DFT results

Q: What does r2SCAN+rVV10 give for the reaction Si-C + H2S → Si-SH + H-C of one molecule with one Si-C bond in bridged organosilica glass (SiCOH) with 25% CH2 and 75% O bridges (simulated as Si32C16O48H32) (before reaction, with the molecule sitting by one 1.86 Å bond taken as typical, where the attacked silicon bonds to 2 O and 2 C and the departing carbon to 2 H and 2 Si, making angles of 107°, 110° and 115° with the bond) (remark: the glass is a bond-switching model)?
A: The r(Si_attacked–C_leaving) is 1.86 Å, the distance between the attacked Si and the S of the molecule is 4.73 Å, the distance between the S of the molecule and the transferred H is 1.34 Å and the distance between the leaving-group carbon and the transferring hydrogen is 3.64 Å.

Task: estimate the r2SCAN+rVV10 result for the reaction Si-C + H2 → Si-H + H-C of one molecule with one Si-C bond in non-crystalline SiCN hydrogenated to 21 at.% H (cell formula Si46N32C26H28) (at one 2.03 Å bond picked for a low transition state, with the attacked Si bonded to 2 N and 2 C, and the leaving C to 4 Si at angles of 112°, 121° and 131° to the bond, with the molecule beside it, before it reacts) (remark: the glass is a bond-switching model).
Answer: r(Si_attacked–C_leaving) 2.03 Å, Si–H distance (attacked atom to the molecule's attacking atom) 3.35 Å, H(attacking)–H(transferred) distance 0.75 Å and distance between the leaving-group carbon and the transferring hydrogen 2.79 Å